Calculated properties

According to optPBE-vdW, CrMn2Ni (Fm-3m) (+3.6% biaxial strain in the (001) plane) (remark: doubtful) has a theoretical band gap of 0.00 eV.